## Ta5Co(100) (C2/m), 9.6 Å film
r2SCAN results
spin polarisation of the electronic states near the Fermi level: 1.29 %
max. atomic spin moment m_s: 1.573 μB